| crystal | space group | system | functional | remark | result |
|---|---|---|---|---|---|
| MgCd4TeS4 | Imm2 | - | r2SCAN+D3(BJ) | doubtful: it includes the strain energy of another functional's geometry | enthalpy of formation -0.90 eV/atom |
| CsClF6 | #148 | - | GGA-PBEsol | - | average volume per atom 17.7 Å^3/atom |
| copper(III) fluoride | #182 | -3% biaxial strain parallel to (10-10) | r²SCAN | - | lowest zone-center optical phonon frequency (negative if imaginary) 166.0 cm-1 |
| SrGeP2O8 | C2/m | - | HSE | - | unit-cell edge length a 7.916 Å; unit-cell parameter b 5.076 Å; length of lattice vector c 7.381 Å; crystallographic density Dx 3.929 g/cc; average nearest-neighbor distance 1.638 Å; interaxial angle β in the conventional cell 93.69 ° |